Calculated properties

Within r2SCAN+rVV10 with dielectric-dependent hybrid r2SCAN band edges, F-43m gallium phosphide (110) grown on I-42d silver gallium sulfide (110) (remark: this method missed its lab check) is found to have a ΔEv (GaP relative to AgGaS2) of 0.74 eV and a ΔEc (GaP relative to AgGaS2) of 0.39 eV. Fd-3m Si(111) on P-3m1 HfSe2(0001) was studied in r2SCAN+rVV10 with HSE06 band edges, where its ΔEv (Si relative to HfSe2) equals -0.06 eV and its ΔEc (Si relative to HfSe2) equals 0.06 eV. Within r2SCAN+rVV10 with HSE06 band edges, R-3 CaPdF6(01-12) on P-43m Cu3TaS4(110) is found to have a ΔEv (CaPdF6 relative to Cu3TaS4) of -2.99 eV and a ΔEc (CaPdF6 relative to Cu3TaS4) of -1.40 eV. Within r2SCAN+rVV10 with HSE06 band edges, F-43m CdS(110) on P4mm BaTiO3(100) is found to have a ΔEv (CdS relative to BaTiO3) of 1.56 eV and a ΔEc (CdS relative to BaTiO3) of 0.39 eV.